Simulation summary

At the HSE06 level, calcium replacing hafnium next to nitrogen replacing oxygen in m-hafnium dioxide (charge +2, spin 1/2, on the O site with 3 Hf at a mean 2.08 Å, about C1 symmetry, nucleus: O with 3 Hf at 2.05 to 2.12 Å, 2.59 Å from the atom with the most spin) shows an isotropic ¹⁷O hyperfine coupling a of -4.54 MHz, an axial ¹⁷O hyperfine coupling b (A∥ = a + 2b) of -3.75 MHz, a quadrupole coupling eQVzz/h of ¹⁷O of -1.01 MHz, a field-gradient asymmetry η of 0.43, a net spin on the atom (in its Voronoi cell) of 0.020 electrons and a net s spin on the atom (in its PAW sphere) of 0.001 electrons.
According to DD-PBE0 on HSE06 geometries, hafnium replacing yttrium next to an yttrium vacancy in cubic yttrium(III) oxide (space group #206) (charge -1, spin 1/2, on the Y site with 6 O at a mean 2.28 Å and the Y site with 6 O at a mean 2.28 Å, about C1 symmetry, nucleus: O with 3 Y at 2.14 to 2.21 Å, 3.18 Å from the atom with the most spin) (remark: this charge is never the stable one) has an isotropic ¹⁷O hyperfine coupling a of -3.23 MHz, an axial ¹⁷O hyperfine coupling b (A∥ = a + 2b) of -3.67 MHz, a quadrupole coupling eQVzz/h of ¹⁷O of -1.44 MHz and a net spin on the atom (in its Voronoi cell) of 0.021 electrons.
According to HSE06, chromium replacing zinc in wurtzite zinc(II) oxide (charge +1, spin 3/2, about Cs symmetry, nucleus: O with 1 Cr at 1.89 Å and 3 Zn at 2.04 Å, 1.89 Å from the atom with the most spin) has an isotropic ¹⁷O hyperfine coupling a of 2.22 MHz, an axial ¹⁷O hyperfine coupling b (A∥ = a + 2b) of 2.99 MHz, a quadrupole coupling eQVzz/h of ¹⁷O of -1.56 MHz, a field-gradient asymmetry η of 0.20, a net spin on the atom (in its Voronoi cell) of 0.031 electrons and a net s spin on the atom (in its PAW sphere) of -0.001 electrons.
At the HSE06 level, carbon replacing oxygen next to silicon replacing hafnium in HZO (space group #7) (polar orthorhombic phase, Hf and Zr in alternate (001) planes, charge -1, spin 1/2, on the O site with 2 Hf and 2 Zr at a mean 2.19 Å, about C1 symmetry, nucleus: O with 2 Zr at 2.03 to 2.12 Å and 1 Hf at 2.04 Å, 2.48 Å from the atom with the most spin) (remark: this charge is never the stable one) shows an isotropic ¹⁷O hyperfine coupling a of -42.1 MHz, an axial ¹⁷O hyperfine coupling b (A∥ = a + 2b) of -9.72 MHz, a quadrupole coupling eQVzz/h of ¹⁷O of -0.83 MHz, a field-gradient asymmetry η of 0.54, a net spin on the atom (in its Voronoi cell) of 0.066 electrons and a net s spin on the atom (in its PAW sphere) of 0.005 electrons.